DFT results

Within DFT (PBEsol), Li$_{\mathrm{Au}}$ in blue gold (AuIn$_{2}$) (1 in 8) is found to have a substitution energy of 0.63 eV.
Ge$_{\mathrm{Zn}}$ in ZnTa$_{2}$O$_{6}$ (space group P4$_{2}$/mnm, No. 136) (1 in 4) was studied in DFT (PBEsol), where its substitution energy equals 1.37 eV.
Within r2SCAN-L, Hf$_{\mathrm{V}}$ in TiAl3-type VPt$_{3}$ (1 in 9) (remark: doubtful: it includes the strain energy of another functional's geometry) is found to have a substitution energy of -2.01 eV.
Within r2SCAN meta-GGA, Pt$_{\mathrm{Ru}}$ in Ru$_{2}$Al$_{3}$ (space group I4/mmm, No. 139) (1 in 10) is found to have a substitution energy of -0.88 eV.
Within r2SCAN meta-GGA, I$_{\mathrm{Te}}$ in MoCu$_{3}$Te$_{4}$ (space group P$\bar{4}$3m, No. 215) (1 in 16) is found to have a substitution energy of 0.75 eV.
Mg substituting for Cu (site 2 of 3) in CoNi3Cu4 (space group P4mm) (1 in 16) was studied in DFT (PBEsol), where its substitution energy equals -0.13 eV.
Within MACE-MPA-0 (machine-learned potential), I$_{\mathrm{Te}}$ in Nb$_{3}$Te (space group Pm$\bar{3}$n, No. 223) (1 in 8) is found to have a substitution energy of 2.73 eV.
Within HSE06 hybrid DFT, Hg substituting for Ga in Ti3Ga2O (space group P4132) (1 in 8) is found to have a substitution energy of 1.26 eV.
As$_{\mathrm{S}}$ in Cu$_{2}$ZnSiS$_{2}$Te$_{2}$ (space group C2, No. 5) (1 in 8) was studied in DFT-LDA (remark: doubtful: it includes the strain energy of another functional's geometry), where its substitution energy equals 1.48 eV.
Br$_{\mathrm{B}}$ in YB$_{6}$ (space group Pm$\bar{3}$m, No. 221) (1 in 24) was studied in DFT-LDA (remark: doubtful: it includes the strain energy of another functional's geometry), where its substitution energy equals 5.36 eV.
Within DFT-LDA, Co$_{\mathrm{Si}}$ in C40 CrSi$_{2}$ (1 in 18) (remark: doubtful: it includes the strain energy of another functional's geometry) is found to have a substitution energy of 1.18 eV.
Within r2SCAN meta-GGA, Sr substituting for K (site 1 of 2) in RbK2BiI6 (space group R3) (1 in 8) is found to have a substitution energy of -0.26 eV.
Ti substituting for Sc in Sc2CoAl8 (space group P4/mmm) (1 in 8) was studied in N12, where its substitution energy equals 0.33 eV.
Within r2SCAN meta-GGA, Rh$_{\mathrm{Ge}}$ in Ge (space group P$\bar{3}$m1, No. 164) (1 in 36) (remark: doubtful) is found to have a substitution energy of 0.36 eV.
Within DFT-LDA, Pd substituting for Bi (site 2 of 2) in SrBi2O4 (space group C2/m) (1 in 8) (remark: doubtful: it includes the strain energy of another functional's geometry) is found to have a substitution energy of 2.63 eV.
Se$_{\mathrm{Te}}$ (site 2 of 2) in La$_{6}$GeTe$_{3}$S$_{2}$ (space group C2/m, No. 12) (1 in 9) was studied in PET-OMAD-S (machine-learned potential), where its substitution energy equals -0.75 eV.
Ga$_{\mathrm{Sn}}$ in Be$_{2}$Sn$_{2}$P$_{3}$As (space group C2, No. 5) (1 in 8) was studied in PET-MAD-S 1.6 (machine-learned potential), where its substitution energy equals -0.48 eV.
Fe substituting for Zn in rock-salt ZnO (space group Fm-3m) (1 in 16) was studied in r2SCAN+rVV10 (remark: doubtful: the run may have ended in a false, metastable or unconverged electronic or spin state), where its substitution energy equals 1.18 eV.
Within r2SCAN meta-GGA, Ta$_{\mathrm{Zr}}$ (next to 3 S and 3 Se) in a sheet of Zr$_{2}$TiS$_{3}$Se$_{3}$ (1 in 6) is found to have a substitution energy of 1.89 eV.
Hf$_{\mathrm{Sc}}$ in ScIn$_{2}$N$_{3}$ (space group P$\bar{3}$m1, No. 164) (1 in 4) was studied in MACE-MPA-0 (machine-learned potential), where its substitution energy equals 0.24 eV.
Bi substituting for Ga in L12 Fe3Ga (space group Pm-3m) (1 in 8) was studied in r2SCAN+rVV10, where its substitution energy equals 2.45 eV.
Ge$_{\mathrm{Al}}$ in Ga$_{3}$AlNP$_{3}$ (space group Pmm2, No. 25) (1 in 4) was studied in MACE-MPA-0 (machine-learned potential), where its substitution energy equals 1.39 eV.
Within SOGGA11, Ca$_{\mathrm{In}}$ in InS (space group Pnnm, No. 58) (1 in 16) (remark: doubtful: it includes the strain energy of another functional's geometry) is found to have a substitution energy of -1.53 eV.
Within HSE06 hybrid DFT, P$_{\mathrm{S}}$ (site 4 of 8) in Ta$_{2}$WSnS$_{8}$ (space group P1, No. 1) (1 in 16) (remark: doubtful: it includes the strain energy of another functional's geometry) is found to have a substitution energy of 0.93 eV.